Computed values

PET-OMat-S (machine-learned potential) gives orthorhombic Y₃TiN₄ [Cmmm] a bulk modulus of 172 GPa.